Formula, System, Theory, Remark, Energy relative to the wurtzite phase [meV per formula unit]
layered hexagonal (held flat) ZnO with uncompensated vacancies on 4.17% of the O sites, Zn48O46 cell at its equilibrium lattice parameters, r2SCAN, not checked against measurements, 127.5
B3-type AlN with In at 25% cation-site occupancy, "unstressed, disorder represented by a single Al36In12N48 quasirandom cell", r2SCAN, not checked against measurements, 35.0